r2SCAN run on C15 HfZn2, neutral Zn vacancy (VZn), 24-atom simulation cell, Zn-rich chemical potentials finished: E_form = 1.9 eV
PBE run on MgPtO2 (#166), neutral Pt vacancy (VPt), 28-atom host supercell, chemical potentials taken from the elemental phases finished: E_form = 3.9 eV
r2SCAN run on Mo6IrCu (#123), neutral Ir-on-Mo antisite defect (IrMo) (next to 4 Cu and 8 Mo), 32-atom host supercell, chemical potentials taken from the elemental phases (remark: doubtful: it includes the strain energy of another functional's geometry) finished: E_form = -0.8 eV
LDA run on ordered Si0.125Ge0.875 (#35), neutral H in an interstitial position (H_i), 32-atom supercell at -1% equibiaxial strain parallel to (110), Si-rich growth conditions (remark: doubtful: it includes the strain energy of another functional's geometry) finished: E_form = 1.3 eV
PET-OMAD-S (machine-learned potential) run on PtTe (#166), neutral Te-on-Pt antisite defect (TePt), 28-atom supercell at +1% equibiaxial strain parallel to (0001), Te-rich growth conditions finished: E_form = -0.2 eV
r2SCAN run on Sn3Ge3N8 (R3), neutral O interstitial, 28-atom cell, from the pure elements (remark: doubtful: it includes the strain energy of another functional's geometry) finished: E_form = -0.4 eV
WC run on YSc2N3 (#12), neutral Sc vacancy (VSc) (site 1 of 3), 24-atom host supercell, chemical potentials taken from the elemental phases (remark: doubtful: it includes the strain energy of another functional's geometry) finished: E_form = 10.5 eV
PBEsol run on Nb2CN (#166), neutral Nb vacancy (VNb), 28-atom host supercell, chemical potentials taken from the elemental phases finished: E_form = 2.9 eV
SCAN run on AlBNP (#156), neutral B-on-P antisite defect (BP), (0001) biaxial strain ε = -1% (indexed on the ordered crystal's axes), 36 atoms per cell, elemental reference states (remark: doubtful: it includes the strain energy of another functional's geometry) finished: E_form = 3.2 eV
PBE+D3 run on sinoite (Si2N2O), neutral Li in an interstitial position (Li_i), 30-atom host supercell, chemical potentials taken from the elemental phases (remark: doubtful: it includes the strain energy of another functional's geometry) finished: E_form = 1.9 eV
vdW-DF-cx run on ScGa2AlN4 (#111), neutral Al-on-Ga antisite defect (AlGa), 32-atom host supercell, chemical potentials taken from the elemental phases (remark: doubtful: it includes the strain energy of another functional's geometry) finished: E_form = -1.8 eV
PET-OMat-S (machine-learned potential) run on InGaNAs (#156), neutral Ga self-interstitial (Ga_i), 36-atom host supercell, chemical potentials taken from the elemental phases finished: E_form = 2.0 eV
r2SCAN run on TiAlO3 (R3c), neutral Ti vacancy, 40-atom cell, from the pure elements (remark: doubtful: it includes the strain energy of another functional's geometry) finished: E_form = 0.7 eV
vdW-DF-cx run on Pt4S3Se3Te2 (Pm), neutral Se vacancy (site 2 of 3), 24-atom cell, from the pure elements (remark: doubtful: it includes the strain energy of another functional's geometry) finished: E_form = 1.9 eV
PET-OMat-S (machine-learned potential) run on ordered Ta0.75Nb0.25 (#225), neutral Ta vacancy (VTa) (next to 8 Ta), 32-atom simulation cell, Ta-rich chemical potentials finished: E_form = 2.7 eV
revPBE run on Hf3Zr2N5 (C2/m), neutral N vacancy (next to 3 Hf and 3 Zr), 30-atom cell, from the pure elements (remark: doubtful: it includes the strain energy of another functional's geometry) finished: E_form = 2.8 eV